Relaxed structures from a DFT study of TaCl5 adsorbed on bare AlN(10-10)

They can include metastable forms and reference structures, such as a clean host or a free molecule. Learned potentials proposed many of the starting structures, and made any amorphous part.

A slab (Al48Cl5N48Ta), relaxed in r2SCAN+rVV10 with the first 48 atoms held:
102
Lattice="10.556 0 0 -4.6852 8.7729 0 0 0 30" pbc="T T F"
N 8.3 0.931 5.001
N 0.482 2.393 5
N 3.22 3.856 5
N 5.958 5.318 5
N -1.861 6.78 5
N 0.877 8.242 5
Al 1.306 0.851 5.201
Al 4.044 2.313 5.201
Al 6.782 3.775 5.202
Al -1.037 5.237 5.201
Al 1.701 6.699 5.201
Al 4.439 8.161 5.201
Al 6.656 0.716 5.763
N 3.024 0.928 5.84
Al -1.162 2.178 5.763
N 5.762 2.39 5.841
Al 1.576 3.64 5.763
N -2.057 3.853 5.841
Al 4.313 5.102 5.763
N 0.681 5.315 5.84
Al -3.505 6.564 5.763
N 3.419 6.777 5.84
Al -0.767 8.026 5.763
N -4.399 8.239 5.84
N 6.92 0.221 7.64
N -0.898 1.683 7.64
N 1.84 3.146 7.64
N 4.577 4.608 7.64
N -3.241 6.07 7.64
N -0.503 7.532 7.64
Al -0.009 0.019 7.68
Al 2.728 1.482 7.68
Al 5.466 2.944 7.681
Al -2.352 4.406 7.681
Al 0.386 5.868 7.68
Al 3.123 7.33 7.68
Al 5.277 0.003 8.512
N 1.644 0.218 8.535
Al 8.015 1.465 8.512
N 4.381 1.681 8.535
Al 0.197 2.927 8.512
N 7.119 3.143 8.536
Al 2.934 4.389 8.512
N -0.699 4.605 8.535
Al 5.673 5.851 8.512
N 2.038 6.067 8.535
Al -2.146 7.314 8.512
N 4.777 7.529 8.535
Al 1.353 0.739 10.32
N 8.287 0.935 10.313
Al 4.11 2.2 10.327
N 0.479 2.412 10.295
Al 6.808 3.652 10.337
N 3.208 3.867 10.329
Al -0.992 5.132 10.321
N 5.936 5.345 10.343
Al 1.783 6.619 10.327
N -1.872 6.809 10.328
N 0.865 8.282 10.347
Al 4.521 8.047 10.366
N 8.475 3.849 11.146
N 0.673 5.356 11.134
Al 6.663 0.747 11.245
N 2.998 0.948 11.204
Al -1.173 2.194 11.155
Al 1.528 3.7 11.16
Al 4.279 5.125 11.227
Al -3.504 6.605 11.225
N 3.419 6.811 11.231
Al -0.782 8.037 11.241
N 5.716 2.397 11.261
N -4.37 8.29 11.28
Al 2.659 1.607 12.88
N -0.874 1.718 12.931
Al 8.115 4.242 12.945
Al 0.549 5.824 12.946
N 1.73 3.23 12.989
N 7.329 5.987 13.001
N -0.451 7.48 13.029
Al 0.024 0.056 13.136
N 6.981 0.241 13.087
Al 5.461 2.875 13.127
N 4.562 4.549 13.076
Al 3.192 7.32 13.112
N -0.8 4.766 13.735
Al 5.638 5.94 13.691
N 2.081 6.084 13.841
N 4.242 1.549 13.933
Al 8.072 1.578 13.875
Al 0.01 3.084 13.87
N 7.093 3.074 13.858
Al 2.854 4.481 13.854
Al -1.695 6.436 13.931
N 4.861 7.522 13.86
Al 0.652 8.714 13.851
N 1.653 0.594 14.145
Ta 2.981 0.862 15.42
Cl -0.905 2.16 15.783
Cl 2.862 3.391 15.875
Cl -2.15 7.091 15.964
Cl 0.627 8.619 16.085
Cl 2.254 0.978 17.629

A slab (Al48Cl5N48Ta), relaxed in r2SCAN+rVV10 with the first 48 atoms held:
102
Lattice="10.556 0 0 -4.6852 8.7729 0 0 0 30" pbc="T T F"
N 8.3 0.931 5.001
N 0.482 2.393 5
N 3.22 3.856 5
N 5.958 5.318 5
N -1.861 6.78 5
N 0.877 8.242 5
Al 1.306 0.851 5.201
Al 4.044 2.313 5.201
Al 6.782 3.775 5.202
Al -1.037 5.237 5.201
Al 1.701 6.699 5.201
Al 4.439 8.161 5.201
Al 6.656 0.716 5.763
N 3.024 0.928 5.84
Al -1.162 2.178 5.763
N 5.762 2.39 5.841
Al 1.576 3.64 5.763
N -2.057 3.853 5.841
Al 4.313 5.102 5.763
N 0.681 5.315 5.84
Al -3.505 6.564 5.763
N 3.419 6.777 5.84
Al -0.767 8.026 5.763
N -4.399 8.239 5.84
N 6.92 0.221 7.64
N -0.898 1.683 7.64
N 1.84 3.146 7.64
N 4.577 4.608 7.64
N -3.241 6.07 7.64
N -0.503 7.532 7.64
Al -0.009 0.019 7.68
Al 2.728 1.482 7.68
Al 5.466 2.944 7.681
Al -2.352 4.406 7.681
Al 0.386 5.868 7.68
Al 3.123 7.33 7.68
Al 5.277 0.003 8.512
N 1.644 0.218 8.535
Al 8.015 1.465 8.512
N 4.381 1.681 8.535
Al 0.197 2.927 8.512
N 7.119 3.143 8.536
Al 2.934 4.389 8.512
N -0.699 4.605 8.535
Al 5.673 5.851 8.512
N 2.038 6.067 8.535
Al -2.146 7.314 8.512
N 4.777 7.529 8.535
Al 1.362 0.732 10.327
N 8.288 0.964 10.343
Al 4.109 2.212 10.32
N 0.478 2.409 10.328
N 3.205 3.868 10.295
Al -1.016 5.124 10.327
N 5.961 5.33 10.314
Al 1.763 6.604 10.321
N -1.888 6.812 10.346
Al 4.526 8.071 10.336
N 0.859 8.267 10.328
Al 6.83 3.643 10.367
N 0.65 5.344 11.133
N 3.436 6.795 11.145
Al 6.621 0.738 11.225
N 3.021 0.96 11.204
Al -1.163 2.218 11.228
Al 1.551 3.712 11.16
N 8.47 3.871 11.231
Al 4.305 5.119 11.156
Al 7.021 6.576 11.245
Al -0.768 8.045 11.241
N 5.702 2.394 11.28
N -4.38 8.28 11.261
Al 2.661 1.607 12.881
N 4.534 4.607 12.933
Al 0.33 5.708 12.946
Al 3.307 7.312 12.945
N 6.98 0.163 13.001
N 1.828 3.282 12.99
N -0.491 7.459 13.029
N -0.842 1.663 13.076
Al 5.416 2.936 13.137
Al 8.173 4.343 13.113
N 7.264 6.03 13.087
Al -4.636 8.758 13.128
Al 7.959 1.543 13.692
N 1.959 6.24 13.734
N -0.737 4.579 13.842
N 1.828 0.26 13.934
Al 0.164 3.044 13.855
N 7.077 3.068 13.861
Al 2.905 4.632 13.872
Al 5.546 5.867 13.873
Al -2.13 7.23 13.852
N 4.847 7.512 13.859
Al 1.069 7.913 13.931
N 4.063 1.879 14.145
Ta 3.101 0.928 15.421
Cl 4.167 4.873 15.787
Cl 1.065 2.431 15.876
Cl 0.777 8.654 15.966
Cl -2.037 7.198 16.086
Cl 3.414 1.601 17.627
